Computed values

Q: What does r2SCAN give for ScAgGa (Imm2)?
A: The λ is 0.231 and the average distance an electron travels between collisions at 300 K is 9.423 nm.

Task: estimate the PBEsol result for NbMo3 (Cmcm, orthorhombic) (in the Ta3Nb lattice).
Answer: λ 0.307 and average distance an electron travels between collisions at 300 K 13.76 nm

Task: estimate the PBEsol result for TiTaSi (Fmmm, orthorhombic) (in the HfTiSi lattice).
Answer: λ 0.399 and average distance an electron travels between collisions at 300 K 3.734 nm

Task: estimate the r2SCAN result for NbTa2B4 (Immm, orthorhombic) (in the Ta2VB4 lattice).
Answer: λ 0.314 and average distance an electron travels between collisions at 300 K 14.70 nm

Task: estimate the r2SCAN result for Y4OS3 (Cmmm).
Answer: λ 0.653 and average distance an electron travels between collisions at 300 K 3.311 nm

Q: What does PBEsol give for fcc elemental silver ([110] axis strained by +2%, remaining dimensions unchanged)?
A: The λ is 0.133 and the average distance an electron travels between collisions at 300 K is 49.26 nm.
In the lab, unstrained Ag (Fm-3m) shows an electron–phonon coupling constant of 0.1 (empirical, from tunnelling, Tc and specific heat).

Task: estimate the r2SCAN result for ZrMoSi (Fmmm).
Answer: λ 0.594 and average distance an electron travels between collisions at 300 K 3.063 nm

Task: estimate the r2SCAN result for Zr2ZnIn (Pmmm).
Answer: λ 0.397 and average distance an electron travels between collisions at 300 K 5.170 nm